Simulation summary

## O vacancy with added H near the interface of SiO₂ on Si₀.₇₅Ge₀.₂₅(001) strained to Si, in the amorphous SiO₂, 0.4 Å away from interface 1
r²SCAN results
remark: one site in one model; shallow levels aren't counted; its depth differs with its charge
equilibrium charge state with E_F = E_VBM of Si₀.₇₅Ge₀.₂₅: 1 e
stable charge state at the CBM of Si₀.₇₅Ge₀.₂₅: 0.00 e